Computed values

We ran PET-OMat-S+D3(BJ) (machine-learned potential) on Ga6InAlSb6As2 [Imm2] (-2.4% strain along [010], no Poisson relaxation) and found that its strain energy Es is 4.988 meV atom⁻¹ and its tension-positive uniaxial stress is -2.401 GPa.